Q: What does r²SCAN on HSE06 geometries give for the C_i–H_i pair in 4H-SiC (4H polytype, charge 0, spin 1/2, about Cs symmetry, nucleus: C with 4 Si at 1.85 to 1.91 Å, 2.75 Å from the atom with the most spin, mean of 2 alike)?
A: The Voronoi atomic spin population ρ is 0.030 electrons.